First-principles data

DFT (PBEsol) predicts that the solute Si on the (111) surface of Cu (Fm-3m) (unreconstructed, with the B step (close-packed, with a triangular microfacet), on the vicinal (332) surface with terraces 11.7 Å wide, one Si per 7.6 Å of step, with Si in place of a top-layer Cu atom in the terrace's middle) (remark: converged only to about 0.04 eV) has a work-function shift Δφ with respect to the clean surface of 0.01 eV.
DFT (PBEsol) predicts that adsorbed atomic Cl on the (0001) surface of Ru (P63/mmc) (unreconstructed, with the A step (close-packed, with a square microfacet), on the vicinal (01-19) surface with terraces 10.5 Å wide on average, between A and B steps in turn, one Cl per 8.1 Å of step, with Cl in the terrace's middle, in an hcp hollow, bonded to 3 Ru of the terrace) (remark: converged only to about 0.04 eV) has a work-function shift Δφ with respect to the clean surface of -0.08 eV.
DFT (PBEsol) gives atomic S_ads on the (111) face of platinum (Fm-3m) (fcc-hollow adsorption of S midway between close-packed steps (type B, triangular microfacet), 3-fold coordinated by terrace Pt, S–S spacing 8.3 Å in the step direction, unreconstructed vicinal (332) with 12.8 Å terraces) (remark: converged only to about 0.04 eV) a work-function shift Δφ with respect to the clean surface of -0.16 eV.